cubic GeTe (space group Fm-3m) / LDA / bulk modulus 59 GPa; vs experimental value: GeTe (R3m): bulk modulus 49.9 GPa
Sc3AsSe (space group P21/m) / PET-MAD-S 1.6 (machine-learned potential) / bulk modulus 72 GPa